Simulation summary

La5Sn3Cl in P63/mcm, hexagonal, Se on the Cl site, 1 in 4
functional: HSE06
density of states within about 0.4 eV of the Fermi energy: 0.606 states/eV per atom

Hf2AlN MAX phase in P63/mmc, hexagonal, neutral H interstitial, 32-atom cell, from the pure elements
functional: r²SCAN
formation energy: -0.07 eV

InAl2P3 in Cc, (010) surface, 5.9 Å film
functional: r²SCAN+D4
calculated VBM–CBM gap: 0.98 eV

chalcopyrite CdGeAs2 in I-42d, Ag substituting for Cd, 1 in 10
functional: r²SCAN+rVV10
ΔE_sub: 1.12 eV

Cs4FeO3 in P-1, neutral O interstitial, 32-atom cell
functional: LDA
calculated maximum gap around the Fermi energy: 0.356 eV
calculated electronic gap between occupied and empty levels: 0.053 eV

SnGe3O8 in P2/m, Se substituting for O (site 3 of 4), 1 in 32
functional: HSE06
calculated maximum gap around the Fermi energy: 1.893 eV
calculated electronic gap between occupied and empty levels: 1.893 eV

Ba3CaO4 in Pm-3m
functional: PBEsol
cell volume per atom: 19.2 Å^3/atom

WPt14Pd in P4/mmm, tetragonal
functional: r²SCAN
density of states within about 0.4 eV of the Fermi energy: 1.151 states/eV per atom